Crystal	Symmetry	Functional	Theoretical band gap [eV]
Au2 Mg8 Pd1	Immm	hybrid DFT (HSE06)	0.00